{"compound": "a-InGaZnO (In:Ga:Zn = 2:1:3)", "system": "Zn atom (neighbours O at 1.87, 1.94, 1.97 and 2.03 Å; nearest metal Zn at 2.77 Å; 3.44 Å from the defect) at an O vacancy (charge +2; the missing O was bonded to 1 In and 3 Zn; nearest metals Zn at 1.9 Å, Zn at 2.1 Å, In at 2.5 Å, Zn at 2.6 Å and Zn at 3.1 Å)", "method": "r²SCAN", "remark": "not checked against measurements; a learned potential made the glass; without the cell's charged background, about 0.2 eV higher per unit of positive charge; with the core hole its sign may differ", "initial-state Zn 1s binding energy relative to the average for zinc in the defect-free film [eV]": -0.30, "Zn 1s binding energy shift in the initial-state approximation, relative to the same atom without the defect [eV]": -0.59}